{"formula": "Si–N bond cleavage by aqueous OH⁻ in the silicon nitride cluster model Si(NH2)F2-NH2", "case": "3 additional explicit water molecules, 1 M etchant, associative mechanism", "xc": "PBE0-D3(BJ)/SMD//B3LYP-D4", "remark": "this method missed its lab check; the change with temperature is unreliable; ωB97M-V's Si-N barriers are far below those from measured etch rates", "log10 of the reaction rate per bond in 1/s from the Eyring equation at 80 °C with 1 M etchant": 4.9}
{"formula": "the aqueous cleavage of the Si-N bond of Si(OH)3-N(CH3)2 (a cluster model of SiCN) by HF", "case": "3 further explicit waters, etchant at 1 mol/L, associative path", "xc": "ωB97M-V/C-PCM//B3LYP-D4", "remark": "this method missed its lab check; the change with temperature is unreliable; ωB97M-V's Si-N barriers are far below those from measured etch rates", "log10 of the reaction rate per bond in 1/s from the Eyring equation at 80 °C with 1 M etchant": 10.4}
{"formula": "aqueous cleavage of the B-N bond of B(OH)2-NHB(NH2)2 (a cluster model of boron nitride) by H3PO4", "case": "3 additional explicit water molecules, 1 M etchant, associative mechanism", "xc": "ωB97M-V/C-PCM//B3LYP-D4", "remark": "this method missed its lab check; the change with temperature is unreliable", "log10 of the reaction rate per bond in 1/s from the Eyring equation at 80 °C with 1 M etchant": 5.2, "log10 of the reaction rate per bond in 1/s from the Eyring equation at 160 °C with 1 M etchant": 4.5}
{"formula": "Al-O bond breaking by aqueous HF/H3O⁺ etchant in the Al(OH)2(H2O)-OSi(OH)3 cluster model of Al silicate", "case": "3 extra explicit H2O, [preassociated etchant] = 1 M, via initial coordination of the entering group to the metal", "xc": "r2SCAN-D4/SMD//B3LYP-D4", "remark": "this method missed its lab check; the change with temperature is unreliable; the metal has fewer neighbors than in many solids, so may react far more easily than its film; the metal may hold too few waters; ωB97M-V's barriers on metals are below measured ones; forms with a further bridge, which can be much lower, were left out", "per-bond log10 TST rate (rate in s⁻¹) for 1 M preassociated etchant at T = 80 °C": 2.3}
{"formula": "aqueous cleavage of the Si-O bond of Si(OH)-O at a corner of the prism Si6O9, on the edge between its two triangles, whose other corners bear H (a cluster model of SiO2) by HF with H3O⁺", "case": "associative mechanism, 3 additional explicit waters, preformed etchant complex at 1 mol/L", "xc": "r2SCAN-D4/SMD//B3LYP-D4", "remark": "this method missed its lab check; the change with temperature is unreliable", "per-bond log10 TST rate (rate in s⁻¹) for 1 M preassociated etchant at T = 80 °C": 1.3}
{"formula": "the aqueous cleavage of the Si-N bond of Si(OH)3-NH2 (a cluster model of silicon nitride) by acid hydrolysis with H3O⁺", "case": "2 further explicit waters, etchant at 1 mol/L, associative path", "xc": "r2SCAN-D4/SMD//B3LYP-D4", "remark": "this method missed its lab check; the change with temperature is unreliable; ωB97M-V's Si-N barriers are far below those from measured etch rates", "log10 of the reaction rate per bond in 1/s from the Eyring equation at 80 °C with 1 M etchant": 8.9, "log10 of the reaction rate per bond in 1/s from the Eyring equation at 160 °C with 1 M etchant": 9.8}
{"formula": "H3PO4-assisted hydrolysis of the Si–N bond of Si(NH2)2-NH in the Si(NH2)2NH(SiH2NH)2 ring (a silicon nitride cluster model) in aqueous solution", "case": "3 additional explicit water molecules, 1 M etchant, associative mechanism", "xc": "r2SCAN-D4/SMD//B3LYP-D4", "remark": "this method missed its lab check; the change with temperature is unreliable; another path, with a much lower barrier, may be taken instead; ωB97M-V's Si-N barriers are far below those from measured etch rates", "log10 of the reaction rate per bond in 1/s from the Eyring equation at 80 °C with 1 M etchant": 6.0, "log10 of the reaction rate per bond in 1/s from the Eyring equation at 160 °C with 1 M etchant": 6.6}
{"formula": "aqueous cleavage of the Si-Ge bond of Si(OSiH3)(GeH3)2-GeH3 (a cluster model of SiGe under its native oxide) by F⁻", "case": "3 additional explicit water molecules, 1 M etchant, associative mechanism", "xc": "r2SCAN-D4/SMD//B3LYP-D4", "remark": "this method missed its lab check; the change with temperature is unreliable; ωB97M-V's barriers for Ge and SiGe are far above those from measured etch rates", "log10 of the reaction rate per bond in 1/s from the Eyring equation at 80 °C with 1 M etchant": 1.6}
{"formula": "the aqueous cleavage of the Si-H bond of Si(OH)F2-H by water", "case": "3 further explicit waters, in pure water, associative path", "xc": "LC-ωPBE-D3(BJ)/SMD//B3LYP-D4", "remark": "this method missed its lab check; the change with temperature is unreliable", "log₁₀(k_TST/s⁻¹) per bond (pure H₂O, 80 °C)": 0.5, "log₁₀(k_TST/s⁻¹) per bond (pure H₂O, 160 °C)": 1.4}
{"formula": "reaction of aqueous OH⁻ with Si(SiH3)3-F (a cluster model of Si after halogen etching) that breaks the Si-F bond", "case": "4 additional explicit water molecules, 1 M etchant, associative mechanism", "xc": "PBE0-D3(BJ)/SMD//B3LYP-D4", "remark": "this method missed its lab check; the change with temperature is unreliable", "log10 of the reaction rate per bond in 1/s from the Eyring equation at 80 °C with 1 M etchant": 8.6}
{"formula": "cleavage of the Si–Ge bond by aqueous F⁻ in the SiF3-GeH3 cluster model of SiGe", "case": "3 additional explicit water molecules, 1 M etchant, associative mechanism", "xc": "r2SCAN-D4/SMD//B3LYP-D4", "remark": "this method missed its lab check; the change with temperature is unreliable; ωB97M-V's barriers for Ge and SiGe are far above those from measured etch rates", "log10 of the reaction rate per bond in 1/s from the Eyring equation at 80 °C with 1 M etchant": 6.0}
{"formula": "Si-N cleavage reaction in the SiN_x wet etch by aqueous H3PO4 (model cluster Si(NH2)2(OH)-NHSiH3)", "case": "3 additional explicit water molecules, 1 M etchant, associative mechanism", "xc": "PBE0-D3(BJ)/SMD//B3LYP-D4", "remark": "this method missed its lab check; the change with temperature is unreliable; probably overstates the barrier, as another protonated group would leave first; ωB97M-V's Si-N barriers are far below those from measured etch rates", "log10 of the reaction rate per bond in 1/s from the Eyring equation at 80 °C with 1 M etchant": 5.3, "log10 of the reaction rate per bond in 1/s from the Eyring equation at 160 °C with 1 M etchant": 6.6}
{"formula": "the aqueous oxidation of the Si-Si bond of Si(OH)F2-SiH3 (a cluster model of silicon) by H2O2", "case": "3 further explicit waters, etchant at 1 mol/L, multistep oxidation", "xc": "r2SCAN-D4/SMD//B3LYP-D4", "remark": "this method missed its lab check; the change with temperature is unreliable", "log10 of the reaction rate per bond in 1/s from the Eyring equation at 80 °C with 1 M etchant": 6.7}
{"formula": "rupture of the Si–N linkage of Si(NH2)2F-NHSiH3, a molecular model of silicon nitride, by F⁻ together with NH4⁺ in aqueous medium", "case": "associative mechanism, 3 additional explicit waters, preformed etchant complex at 1 mol/L", "xc": "r2SCAN-D4/SMD//B3LYP-D4", "remark": "this method missed its lab check; the change with temperature is unreliable; probably overstates the barrier, as another protonated group would leave first; ωB97M-V's Si-N barriers are far below those from measured etch rates", "per-bond log10 TST rate (rate in s⁻¹) for 1 M preassociated etchant at T = 80 °C": 7.1}
{"formula": "aqueous cleavage of the Sn-O bond of Sn(OH)3-OGa(OH)2(H2O) (a cluster model of an oxide of In, Ga, Zn or Sn, such as IGZO or ITO) by water", "case": "hydrolysis in pure water, 3 additional explicit water molecules", "xc": "LC-ωPBE-D3(BJ)/SMD//B3LYP-D4", "remark": "this method missed its lab check; the change with temperature is unreliable; the metal has fewer neighbors than in many solids, so may react far more easily than its film; the metal may hold too few waters; ωB97M-V's barriers on metals are below measured ones; forms with a further bridge, which can be much lower, were left out", "log₁₀(k_TST/s⁻¹) per bond (pure H₂O, 80 °C)": 6.4, "log₁₀(k_TST/s⁻¹) per bond (pure H₂O, 160 °C)": 7.5}
{"formula": "scission of the B–O bond in the borosilicate glass model cluster B(OH)2-OSi(OH)3 by aqueous OH⁻", "case": "3 additional explicit water molecules, 1 M etchant, associative mechanism", "xc": "DLPNO-CCSD(T)/CBS//B3LYP-D4 plus ωB97M-V/SMD solvation", "remark": "this method missed its lab check; the change with temperature is unreliable", "log10 of the reaction rate per bond in 1/s from the Eyring equation at 80 °C with 1 M etchant": 5.6}
{"formula": "the aqueous cleavage of the Ge-O bond of Ge(OH)3-OGe(OH)3 (a cluster model of GeO2) by HCl", "case": "3 further explicit waters, etchant at 1 mol/L, its parts already together, associative path", "xc": "PBE0-D3(BJ)/SMD//B3LYP-D4", "remark": "this method missed its lab check; the change with temperature is unreliable", "per-bond log10 TST rate (rate in s⁻¹) for 1 M preassociated etchant at T = 80 °C": 7.3}
{"formula": "aqueous cleavage of the Si-Si bond of SiH2-SiH2 in the ring SiH2(SiH2)5 (a cluster model of amorphous silicon) by water", "case": "+3 explicit H2O, pure H2O, associative", "xc": "ωB97M-V/C-PCM//B3LYP-D4", "remark": "this method missed its lab check; the change with temperature is unreliable", "log₁₀(k_TST/s⁻¹) per bond (pure H₂O, 80 °C)": -9.9, "log₁₀(k_TST/s⁻¹) per bond (pure H₂O, 160 °C)": -7.2}
{"formula": "aqueous cleavage of the Si-H bond of Si(SiH3)3-H (a cluster model of silicon) by F⁻ with NH4⁺", "case": "associative mechanism, 3 additional explicit waters, preformed etchant complex at 1 mol/L", "xc": "LC-ωPBE-D3(BJ)/SMD//B3LYP-D4", "remark": "this method missed its lab check; the change with temperature is unreliable", "per-bond log10 TST rate (rate in s⁻¹) for 1 M preassociated etchant at T = 80 °C": -4.0}
{"formula": "H3O⁺-mediated hydrolytic rupture of the Zr–N bond of the oxidized zirconium nitride surface model ZrF3-NHZr(OH)3 in aqueous acid", "case": "explicit solvation by 3 extra waters, 1 molar etchant, hydrolytic mechanism", "xc": "PBE0-D3(BJ)/SMD//B3LYP-D4", "remark": "this method missed its lab check; the change with temperature is unreliable; the metal has fewer neighbors than in many solids, so may react far more easily than its film; the metal may hold too few waters; ωB97M-V's barriers on metals are below measured ones; forms with a further bridge, which can be much lower, were left out", "log10 of the reaction rate per bond in 1/s from the Eyring equation at 80 °C with 1 M etchant": 3.8, "log10 of the reaction rate per bond in 1/s from the Eyring equation at 160 °C with 1 M etchant": 5.5}
{"formula": "the aqueous cleavage of the Hf-N bond of Hf(OH)3-NHHf(OH)3 (a cluster model of the oxidised surface of a nitride of Hf) by F⁻", "case": "3 further explicit waters, etchant at 1 mol/L, a path on which the metal first binds the new group", "xc": "ωB97M-V/C-PCM//B3LYP-D4", "remark": "this method missed its lab check; the change with temperature is unreliable; the metal has fewer neighbors than in many solids, so may react far more easily than its film; the metal may hold too few waters; ωB97M-V's barriers on metals are below measured ones; forms with a further bridge, which can be much lower, were left out", "log10 of the reaction rate per bond in 1/s from the Eyring equation at 80 °C with 1 M etchant": -1.7}
{"formula": "aqueous reaction of H2SO5 with GeH2(GeH3)-GeH3 (a model cluster for germanium) that oxidizes the Ge–Ge bond", "case": "concerted oxidation pathway, 3 extra explicit waters, 1 mol L⁻¹ pre-associated etchant", "xc": "ωB97M-V/C-PCM//B3LYP-D4", "remark": "this method missed its lab check; the change with temperature is unreliable; B3LYP-D4 and ωB97M-V disagree, so the saddle may be misplaced; probably too high, as this functional overestimates saddles with a long O-O bond; ωB97M-V's barriers for Ge and SiGe are far above those from measured etch rates", "per-bond log10 TST rate (rate in s⁻¹) for 1 M preassociated etchant at T = 80 °C": -12.8, "per-bond log10 TST rate (rate in s⁻¹) for 1 M preassociated etchant at T = 130 °C": -10.6}
{"formula": "Si–N bond cleavage by aqueous H2PO4⁻ in the silicon nitride cluster model Si(NH2)2F-NHSiH3", "case": "3 additional explicit water molecules, 1 M etchant, associative mechanism", "xc": "r2SCAN-D4/SMD//B3LYP-D4", "remark": "this method missed its lab check; the change with temperature is unreliable; probably overstates the barrier, as another protonated group would leave first; rough, as its top isn't a saddle; ωB97M-V's Si-N barriers are far below those from measured etch rates", "log10 of the reaction rate per bond in 1/s from the Eyring equation at 80 °C with 1 M etchant": 5.8, "log10 of the reaction rate per bond in 1/s from the Eyring equation at 160 °C with 1 M etchant": 7.1}
{"formula": "In-P bond breaking by H3PO4(aq) in InP modeled as an InCl2(H2O)-PH2 cluster", "case": "extra explicit waters: 3, etchant: 1 M, path: new group binds to the metal first", "xc": "r2SCAN-D4/SMD//B3LYP-D4", "remark": "this method missed its lab check; the change with temperature is unreliable; the metal has fewer neighbors than in many solids, so may react far more easily than its film; the metal may hold too few waters; ωB97M-V's barriers on metals are below measured ones", "log10 of the reaction rate per bond in 1/s from the Eyring equation at 80 °C with 1 M etchant": 5.7, "log10 of the reaction rate per bond in 1/s from the Eyring equation at 160 °C with 1 M etchant": 5.1}